Crystal  Space group  Functional  Result
PdSbTe4  P2/m  r2SCAN+rVV10  main component Vzz of the EFG tensor at Pd 1.56 ×10²¹ V/m²; Pd quadrupolar asymmetry parameter ηQ 0.12; unsigned quadrupole coupling constant (QCC) of Pd 24.9 MHz; highest ν_NQR(Pd) 7.45 MHz; main component Vzz of the EFG tensor at Sb 5.31 ×10²¹ V/m²; Sb quadrupolar asymmetry parameter ηQ 0.83
Na6VBr8  Fm-3m  r2SCAN+U+rVV10  main component Vzz of the EFG tensor at Na 0.20 ×10²¹ V/m²; Na quadrupolar asymmetry parameter ηQ 0.55; unsigned quadrupole coupling constant (QCC) of Na 0.505 MHz; highest ν_NQR(Na) 0.265 MHz; main component Vzz of the EFG tensor at V 0.00 ×10²¹ V/m²
SnInICl2  P1  r2SCAN+rVV10  main component Vzz of the EFG tensor at I 30.8 ×10²¹ V/m²; I quadrupolar asymmetry parameter ηQ 0.33; unsigned quadrupole coupling constant (QCC) of I 512 MHz; highest ν_NQR(I) 151 MHz
Ru3Fe  Pmm2  DFT (r2SCAN)  main component Vzz of the EFG tensor at Fe 3.04 ×10²¹ V/m²; Fe quadrupolar asymmetry parameter ηQ 0.28